{"compound": "Ba2Pd2Ag", "space_group": "Immm", "method": "DFT-r2SCAN", "first-neighbor distance r(Pd–Ag) [Å]": 2.84, "first-neighbor distance r(Ba–Pd) [Å]": 3.23}
{"compound": "K2LiTlSb2", "space_group": "Ibam", "method": "r2SCAN+rVV10", "first-neighbor distance r(Li–Sb) [Å]": 2.96, "first-neighbor distance r(Tl–Sb) [Å]": 2.98, "first-neighbor distance r(K–Sb) [Å]": 3.54}
{"compound": "La2CoIr3P4", "space_group": "P-4m2, #115", "method": "DFT-r2SCAN", "first-neighbor distance r(Ir–P) [Å]": 2.36, "first-neighbor distance r(Co–P) [Å]": 2.43, "first-neighbor distance r(La–P) [Å]": 3.14}
{"compound": "Cs2U2S5", "space_group": "Cmce, #64", "method": "r2SCAN+rVV10", "first-neighbor distance r(U–S) [Å]": 2.70, "first-neighbor distance r(Cs–S) [Å]": 3.45}
{"compound": "CaMnI4", "space_group": "C2/m, #12", "method": "r2SCAN+U+rVV10", "first-neighbor distance r(Mn–I) [Å]": 2.93, "first-neighbor distance r(Ca–I) [Å]": 3.09}
{"compound": "tin(IV) selenite", "space_group": "R3, #146", "method": "r2SCAN+rVV10", "first-neighbor distance r(Se–O) [Å]": 1.70, "first-neighbor distance r(Sn–O) [Å]": 2.06}
{"compound": "Tl3La2TmS6", "space_group": "C2/m, #12", "method": "r2SCAN+rVV10", "first-neighbor distance r(Tm–S) [Å]": 2.72, "first-neighbor distance r(La–S) [Å]": 2.88, "first-neighbor distance r(Tl–S) [Å]": 3.19}
{"compound": "Sr2Ir3CuSb4", "space_group": "P-4m2, #115", "method": "DFT-r2SCAN", "first-neighbor distance r(Ir–Sb) [Å]": 2.63, "first-neighbor distance r(Cu–Sb) [Å]": 2.67, "first-neighbor distance r(Sr–Ir) [Å]": 3.45}
{"compound": "La5YAs6", "space_group": "C2/m, #12", "method": "r2SCAN+rVV10", "first-neighbor distance r(Y–As) [Å]": 2.99, "first-neighbor distance r(La–As) [Å]": 3.06}
{"compound": "CuGa2O(SeO3)3", "space_group": "Pmna, #53", "method": "DFT-r2SCAN", "first-neighbor distance r(Se–O) [Å]": 1.69, "first-neighbor distance r(Ga–O) [Å]": 1.84, "first-neighbor distance r(Cu–O) [Å]": 1.90}
{"compound": "ZrTi2Ni3PdAs4", "space_group": "Pm, #6", "method": "DFT-r2SCAN", "first-neighbor distance r(Ni–As) [Å]": 2.31, "first-neighbor distance r(Pd–As) [Å]": 2.47, "first-neighbor distance r(Ti–As) [Å]": 2.62, "first-neighbor distance r(Zr–As) [Å]": 2.62}
{"compound": "KAgPuTe3", "space_group": "Cmcm, #63", "method": "r2SCAN+rVV10", "first-neighbor distance r(Ag–Te) [Å]": 2.76, "first-neighbor distance r(Pu–Te) [Å]": 3.08, "first-neighbor distance r(K–Te) [Å]": 3.53}
{"compound": "Ti3NbSb", "space_group": "P-1, #2", "method": "DFT-r2SCAN", "first-neighbor distance r(Ti–Nb) [Å]": 2.65, "Ti–Ti nearest-neighbor distance [Å]": 2.77, "first-neighbor distance r(Ti–Sb) [Å]": 2.86}
{"compound": "Li3SmDy2S6", "space_group": "C2/m, #12", "method": "DFT-r2SCAN", "first-neighbor distance r(Li–S) [Å]": 2.69, "first-neighbor distance r(Dy–S) [Å]": 2.73, "first-neighbor distance r(Sm–S) [Å]": 2.78}
{"compound": "K2Li2HfS4", "space_group": "C2/m, #12", "method": "DFT-r2SCAN", "first-neighbor distance r(Li–S) [Å]": 2.34, "first-neighbor distance r(Hf–S) [Å]": 2.56, "first-neighbor distance r(K–S) [Å]": 3.23}
{"compound": "BiGa2OF7", "space_group": "Imm2, #44", "method": "DFT-r2SCAN", "first-neighbor distance r(Ga–F) [Å]": 1.89, "first-neighbor distance r(Ga–O) [Å]": 1.89, "first-neighbor distance r(Bi–O) [Å]": 2.13}
{"compound": "NaLiCrCl6", "space_group": "P312, #149", "method": "r2SCAN+U", "first-neighbor distance r(Cr–Cl) [Å]": 2.33, "first-neighbor distance r(Li–Cl) [Å]": 2.51, "first-neighbor distance r(Na–Cl) [Å]": 2.77}
{"compound": "Sc3Mg3Rh2", "space_group": "P-62m, #189", "method": "DFT-r2SCAN", "first-neighbor distance r(Sc–Rh) [Å]": 2.76, "first-neighbor distance r(Mg–Rh) [Å]": 2.97}
{"compound": "Hf2Ni2InSb", "space_group": "I-42d, #122", "method": "DFT-r2SCAN", "first-neighbor distance r(Ni–Sb) [Å]": 2.59, "first-neighbor distance r(Hf–Ni) [Å]": 2.63, "first-neighbor distance r(Ni–In) [Å]": 2.67}
{"compound": "CrV2O6", "space_group": "P-1, #2", "method": "r2SCAN+U", "first-neighbor distance r(V–O) [Å]": 1.68, "first-neighbor distance r(Cr–O) [Å]": 1.93}
{"compound": "Sr3AgFe2O8", "space_group": "Pmm2, #25", "method": "r2SCAN+U", "first-neighbor distance r(Fe–O) [Å]": 1.89, "first-neighbor distance r(Ag–O) [Å]": 2.01, "first-neighbor distance r(Sr–O) [Å]": 2.61}
{"compound": "Ag5Al3", "space_group": "P-1, #2", "method": "DFT-r2SCAN", "first-neighbor distance r(Ag–Al) [Å]": 2.71}
{"compound": "Au14ZnGa", "space_group": "Cmmm, #65", "method": "DFT-r2SCAN", "first-neighbor distance r(Au–Ga) [Å]": 2.82, "first-neighbor distance r(Au–Zn) [Å]": 2.83, "Au–Au nearest-neighbor distance [Å]": 2.85}
{"compound": "UO2(HSO4)2", "space_group": "P21/c, #14", "method": "DFT-r2SCAN", "first-neighbor distance r(H–O) [Å]": 0.99, "first-neighbor distance r(S–O) [Å]": 1.45, "first-neighbor distance r(U–O) [Å]": 1.75}
{"compound": "Y3Ga2Ge2", "space_group": "C2/m, #12", "method": "DFT-r2SCAN", "Ga–Ga nearest-neighbor distance [Å]": 2.47, "first-neighbor distance r(Ga–Ge) [Å]": 2.47, "first-neighbor distance r(Y–Ge) [Å]": 2.97, "first-neighbor distance r(Y–Ga) [Å]": 3.02}
{"compound": "CaLaY", "space_group": "P4/nmm, #129", "method": "DFT-r2SCAN", "Y–Y nearest-neighbor distance [Å]": 3.64, "first-neighbor distance r(La–Y) [Å]": 3.67, "Ca–Ca nearest-neighbor distance [Å]": 3.73}
{"compound": "C12H12O4", "space_group": "P21, #4", "method": "r2SCAN+rVV10", "first-neighbor distance r(H–O) [Å]": 0.98, "first-neighbor distance r(C–H) [Å]": 1.08, "first-neighbor distance r(C–O) [Å]": 1.23, "C–C nearest-neighbor distance [Å]": 1.36}
{"compound": "Tl2FeIrO6", "space_group": "R-3", "method": "r2SCAN+U", "first-neighbor distance r(Ir–O) [Å]": 2.01, "first-neighbor distance r(Fe–O) [Å]": 2.04, "first-neighbor distance r(Tl–O) [Å]": 2.21}
{"compound": "AcTeBr", "space_group": "Pnma, #62", "method": "r2SCAN+rVV10", "first-neighbor distance r(Ac–Br) [Å]": 3.20, "first-neighbor distance r(Ac–Te) [Å]": 3.41}
{"compound": "RbAg2YCl6", "space_group": "R3, #146", "method": "r2SCAN+rVV10", "first-neighbor distance r(Y–Cl) [Å]": 2.64, "first-neighbor distance r(Ag–Cl) [Å]": 2.70, "first-neighbor distance r(Rb–Cl) [Å]": 3.15}
{"compound": "K2LiMnCl6", "space_group": "P-3m1, #164", "method": "r2SCAN+U+rVV10", "first-neighbor distance r(Mn–Cl) [Å]": 2.40, "first-neighbor distance r(Li–Cl) [Å]": 2.49, "first-neighbor distance r(K–Cl) [Å]": 3.38}
{"compound": "GaGe2Bi", "space_group": "I-42d", "method": "r2SCAN+rVV10", "first-neighbor distance r(Ga–Ge) [Å]": 2.47, "first-neighbor distance r(Ge–Bi) [Å]": 2.75}